## Ta2FeSi2 (P4/mbm), at 4 GPa
PBEsol results
volume per atom: 13.8 Å3/atom

## In2S3 (R-3c)
r²SCAN results
mh* (harmonic average over directions): 0.720 m_e

## Ru2CoNi2Al3 (#160)
HSEsol results
remark: doubtful: the run may have ended in a false, metastable or unconverged electronic or spin state
net spin moment: 0.37 Bohr magnetons per atom

## RhPt5Ni4 (P4/mmm)
HSE06 results
remark: doubtful
electronic density of states near the Fermi level (within about 0.2 eV): 0.339 states/eV per atom

## Rh4NiAl5 (P4/mmm)
HSE06 results
calculated energy gap: 0.00 eV

## RhCu2Al3 (P-3m1)
optB86b-vdW results
formation energy from the elements: -0.51 eV/atom

## ordered ZnS0.75Se0.25 (#115)
PBEsol results
volume per atom: 20.0 Å3/atom

## La2Ir4GeSn3 (#115)
r²SCAN results
formation energy from the elements: -0.71 eV/atom

## HfTiNi (#62)
SevenNet-l3i5 (machine-learned potential) results
minimum optical phonon frequency ω_min at the Γ point (imaginary modes negative): 54.16 cm^-1

## RbLiTiF6 (#149)
PET-MAD-S 1.6 (machine-learned potential) results
minimum optical phonon frequency ω_min at the Γ point (imaginary modes negative): 64.73 cm^-1

## CsTaBr3 (P63/mmc)
PET-MAD-S 1.6 (machine-learned potential) results
single-crystal elastic constant C44: 19.41 GPa
ν (Hill average): 0.270
vL (polycrystal): 2.473 km s⁻¹
vt (polycrystal): 1.388 km s⁻¹
Debye temperature ΘD from the average sound velocity: 145.9 K

## MnGeO2 (#36), biaxially strained by +2% in the (010) plane, cell otherwise fixed
r2SCAN+rVV10 results
avg. NN distance rNN: 1.937 angstrom
shortest Ge–neighbor distance in the first coordination shell: 1.907 angstrom
distance from Ge to its farthest first-shell neighbor: 1.917 angstrom

## FeGa2 (#70)
PET-OMat-S (machine-learned potential) results
bulk modulus B0: 119 GPa

## Co2AlGe (Fm-3m)
HSE06 results
remark: doubtful: it includes the strain energy of another functional's geometry
formation energy from the elements: -0.31 eV/atom

## Tl2MgH4 (I4/mmm)
AM05 results
electronic density of states near the Fermi level (within about 0.2 eV): 0.053 states/eV per atom

## ZrPtSe3Te (Cm), at 0.5 GPa
r2SCAN+D3(BJ) results
volume per atom: 24.9 Å3/atom

## LaY4ScO9 (#8)
PBEsol results
CBM effective mass: 1.18 m_e

## MgTaOs2 (#123)
RPA@r2SCAN results
remark: doubtful: it includes the strain energy of another functional's geometry
formation energy from the elements: -0.13 eV/atom

## Mg3Sc2O6 (#160)
r²SCAN results
volume per atom: 12.1 Å3/atom

## VSn3S4Te4 (#156)
rVV10 results
net spin moment: 0.10 Bohr magnetons per atom

## Pb7Se3Te4 (#166), +1.6% uniaxial strain parallel to [0001]
PBEsol results
volume per atom: 31.3 Å3/atom

## C2H10N2OS3W (#14)
GW (G0W0@r2SCAN) results
calculated minimum vertical band gap: 4.744 eV

## Mg3CoAu2 (#123)
PBEsol results
electronic density of states near the Fermi level (within about 0.2 eV): 0.552 states/eV per atom
polycrystalline shear modulus in the Voigt-Reuss-Hill approximation: 40.16 GPa
E_VRH: 106.0 GPa
single-crystal elastic constant C11: 134.2 GPa
single-crystal elastic constant C12: 73.18 GPa
single-crystal elastic constant C13: 88.30 GPa

## ordered Rb0.5K0.5O3 (#12)
MACE-MPA-0 (machine-learned potential) results
remark: doubtful: it relaxed to a cell whose proportions differ from the given one's by over 8%
minimum optical phonon frequency ω_min at the Γ point (imaginary modes negative): -46.23 cm^-1